clean Co(0001) surface, reaction Ru(EtCp)2 → Ru(EtCp)* + EtCp* (Ru(EtCp)2 = bis(ethylcyclopentadienyl)ruthenium) at a full inhibitor layer of acetylacetone (enol) (bound by Hacac → C5H7O2* + ½ H2; 2.7 per nm²), surface cell area 1.47 nm², p = 10 Pa by transition-state theory on r2SCAN+rVV10 (remark: not checked against measurements; from a constrained structure, not a true saddle; the final products' energy is unknown; with estimated vibrations) => log10 of the net rate per site in s⁻¹, ignoring competing reactions (150 °C) -56.2, log10 of the net rate per site in s⁻¹, ignoring competing reactions (250 °C) -45.7, log10 of the net rate per site in s⁻¹, ignoring competing reactions (350 °C) -38.5
TiN (100), bare, reaction MoCl5 → MoCl4* + Cl* at a full inhibitor layer of trichloro(propyl)silane (bound by Si(nPr)Cl3 → SiC3H7Cl2* + Cl*; 1.7 per nm²), less one molecule per cell,, surface cell area 1.78 nm², p = 10 Pa by transition-state theory on r2SCAN+rVV10 (remark: not checked against measurements; an unconfirmed saddle; its electronic state is in doubt; the product can fall back, so it assumes a further step that takes 1 s; with estimated vibrations) => log10 of the net rate per site in s⁻¹, ignoring competing reactions (250 °C) -0.7, log10 of the net rate per site in s⁻¹, ignoring competing reactions (400 °C) -0.4, log10 of the net rate per site in s⁻¹, ignoring competing reactions (550 °C) -0.2
a-Al2O3 slab with 7.2 surface OH per nm², reaction OH* + MeSH → SMe* + H2O (MeSH = methanethiol), surface cell area 1.11 nm², p = 10 Pa by transition-state theory on optB88-vdW//r2SCAN+rVV10 (remark: r2SCAN+rVV10 missed its lab check on sticking probabilities; no saddle was found; one patch of a glass that a learned potential made; the product isn't quite the equation's; the slab has a lower form) => log10 of the net rate per site in s⁻¹, ignoring competing reactions (150 °C) -6.1, log10 of the net rate per site in s⁻¹, ignoring competing reactions (250 °C) -4.8, log10 of the net rate per site in s⁻¹, ignoring competing reactions (350 °C) -3.8, log10 of the net rate per site in s⁻¹, ignoring competing reactions (450 °C) -3.1
amorphous SiO2 with 4.1 OH per nm², reaction [C4H9O3P]H* + Hf(NEtMe)4 → [C4H9O3P]Hf(NEtMe)3* + HNEtMe (Hf(NEtMe)4 = tetrakis(ethylmethylamido)hafnium) at a full inhibitor layer of butylphosphonic acid (bound by BuPO3H2 + OH* → PC4H10O3* + H2O; 3.4 per nm²), less one molecule per cell,, 1.45 nm² cell, gas at 10 Pa by transition-state theory on ωB97M-V//r2SCAN+rVV10 (remark: not checked against measurements; a chelated product may be lower; an upper limit; one patch of a glass that a learned potential made; the slab has a lower form; with estimated vibrations) => log10 of the net rate per site in s⁻¹, ignoring competing reactions (150 °C) 4.1, log10 of the net rate per site in s⁻¹, ignoring competing reactions (250 °C) 4.1, log10 of the net rate per site in s⁻¹, ignoring competing reactions (350 °C) 4.0
amorphous Si3N4 with 4.3 F and 4.3 NH per nm², reaction F* + aniline → NHPh* + HF, 1.16 nm² cell, gas at 10 Pa by transition-state theory on optB88-vdW//r2SCAN+rVV10 (remark: r2SCAN+rVV10 missed its lab check on sticking probabilities; its edge-sharing tetrahedra may be unusually reactive; one patch of a glass that a learned potential made; the slab has a lower form; with estimated vibrations) => log10 of the net rate per site in s⁻¹, ignoring competing reactions (150 °C) -8.4, log10 of the net rate per site in s⁻¹, ignoring competing reactions (250 °C) -7.0, log10 of the net rate per site in s⁻¹, ignoring competing reactions (350 °C) -6.1, log10 of the net rate per site in s⁻¹, ignoring competing reactions (450 °C) -5.4
clean Ru(0001) surface, reaction Ru(cymene)(chd) → C16H21Ru* + H* (by C-H scission; Ru(cymene)(chd) = (1,3-cyclohexadiene)(p-cymene)ruthenium) at a full inhibitor layer of bis(dimethylamino)dimethylsilane (bound by SiMe2(NMe2)2 → SiC6H17N2* + ½ H2; 1.9 per nm²), less one molecule per cell,, surface cell area 1.57 nm², p = 10 Pa by transition-state theory on rev-vdW-DF2//r2SCAN+rVV10 (remark: not checked against measurements; a spectator ligand has slipped on or left its metal; assumes that the H is carried off; from a constrained structure, not a true saddle; the top may be a constrained point on the way into the layer; with estimated vibrations) => log10 of the net rate per site in s⁻¹, ignoring competing reactions (150 °C) -1.6, log10 of the net rate per site in s⁻¹, ignoring competing reactions (250 °C) -1.7, log10 of the net rate per site in s⁻¹, ignoring competing reactions (350 °C) -1.8
bare Mo(110), reaction MoO2Br2 → MoOBr2* + O* at a full inhibitor layer of acetylacetone (enol) (bound by Hacac → C5H7O2* + ½ H2; 3.3 per nm²), 1.54 nm² cell, gas at 10 Pa by transition-state theory on rev-vdW-DF2//r2SCAN+rVV10 (remark: not checked against measurements; from a constrained structure, not a true saddle; its electronic state is in doubt; the adsorbed precursor is ionized, so this holds only at about one per cell; the product can fall back, so it assumes a further step that takes 1 s; the top may be a constrained point on the way into the layer; with estimated vibrations) => log10 of the net rate per site in s⁻¹, ignoring competing reactions (250 °C) -5.9, log10 of the net rate per site in s⁻¹, ignoring competing reactions (400 °C) -7.8, log10 of the net rate per site in s⁻¹, ignoring competing reactions (550 °C) -9.0
bare W(110), reaction [S]* + AlMe3 → Me* + [S]AlMe2* (AlMe3 = trimethylaluminium) at a full inhibitor layer of butanethiol (bound by BuSH → C4H9* + S* + ½ H2; 2.7 per nm²), 1.48 nm² cell, gas at 10 Pa by transition-state theory on r2SCAN+rVV10 (remark: not checked against measurements; the product can fall back, so it assumes a further step that takes 1 s; with estimated vibrations) => log10 of the net rate per site in s⁻¹, ignoring competing reactions (150 °C) -17.5, log10 of the net rate per site in s⁻¹, ignoring competing reactions (250 °C) -17.0, log10 of the net rate per site in s⁻¹, ignoring competing reactions (350 °C) -16.7
clean Cu(111) surface, reaction Hf(NMe2)4 → Hf(NMe2)3* + NMe2* (Hf(NMe2)4 = tetrakis(dimethylamido)hafnium) at a full inhibitor layer of benzotriazole (bound by benzotriazole → C6H4N3* + ½ H2; 4.7 per nm²), surface cell area 1.48 nm², p = 10 Pa by transition-state theory on r2SCAN+rVV10 (remark: not checked against measurements; a surface atom is drawn up, over an unknown barrier; from a constrained structure, not a true saddle; the final products' energy is unknown; with estimated vibrations) => log10 of the net rate per site in s⁻¹, ignoring competing reactions (150 °C) -42.8, log10 of the net rate per site in s⁻¹, ignoring competing reactions (250 °C) -35.7, log10 of the net rate per site in s⁻¹, ignoring competing reactions (350 °C) -30.8
amorphous HfO2 with 6.7 OH per nm², reaction O-H* + HfCl4 → O-HfCl3* + HCl at a full inhibitor layer of butylamine (bound by BuNH2 + OH* → C4H10N* + H2O; 4.2 per nm²), 1.19 nm² cell, gas at 10 Pa by transition-state theory on r2SCAN+rVV10 (remark: not checked against measurements; from a constrained structure, not a true saddle; one patch of a glass that a learned potential made; the top may be a constrained point on the way into the layer; with estimated vibrations) => log10 of the net rate per site in s⁻¹, ignoring competing reactions (150 °C) 1.0, log10 of the net rate per site in s⁻¹, ignoring competing reactions (250 °C) 0.5, log10 of the net rate per site in s⁻¹, ignoring competing reactions (350 °C) 0.2